First-principles data

[HSE06] Na2MgHfSe4 in P2/m: computed smallest valence-to-conduction band separation at the same k-point = 1.71 eV, computed band gap in the presence of spin-orbit coupling = 1.56 eV, computed E_g^dir (with SOC) = 1.56 eV
[r²SCAN] SrPdPtP in Imm2: resistivity–mean free path product along the worst axis = 48.2 ×10⁻¹⁶ Ω m²
[r²SCAN+rVV10] Ag2ThBr8 in C2/m: in-plane electron mass = 2.0 m_e, electron effective mass m_n* (density of states) = 11 m_e, effective density of states in the conduction band at 300 K = 9.4e+20 cm⁻³, energy distance from the lowest conduction band to the next = 1.49 eV, effective hole mass = 1.6 m_e, in-plane effective mass of holes = 1.2 m_e
[r²SCAN+rVV10] Rb3La3HfS8 in R-3m: principal EFG component V_zz at the Rb site = -5.73 ×10²¹ V/m², Rb quadrupolar asymmetry parameter η_Q = 0.05, absolute value of eQV_zz/h at the rubidium nucleus = 18.5 MHz, position of the highest-frequency peak in the rubidium NQR spectrum = 9.25 MHz, principal EFG component V_zz at the La site = 9.56 ×10²¹ V/m², La quadrupolar asymmetry parameter η_Q = 0.18
[r²SCAN] La5GeSi2 in I4/mcm: Drude plasma energy ħΩ_p = 1.87 eV, rms electron group velocity at E_F = 2.51 ×10⁵ m/s, resistivity–mean free path product (ρλ) = 38.0 ×10⁻¹⁶ Ω m², smallest intraband plasma frequency = 1.63 eV, largest intraband plasma frequency = 1.98 eV, product of bulk resistivity and mean free path (ρ_0λ) along the optimal axis = 33.4 ×10⁻¹⁶ Ω m²
[r²SCAN] GdAg2InO4 in P-3m1: E_form = -1.78 eV/atom
[r²SCAN+rVV10 shifted to the HSE06 gap] SeF in P1: computed E_onset − E_g = 0.07 eV, photon energy at which the direct absorption coefficient reaches 10 μm⁻¹ = 2.91 eV, 589 nm absorption coefficient due to k-conserving transitions = 0.00 per μm, maximum theoretical PV efficiency for a 0.5-micrometer-thick absorber (direct absorption only) = 11.7 %
[r²SCAN] Zr8Co3Pd in C222: d(log moment)/d(log volume) = 7.18, K = 97.1 GPa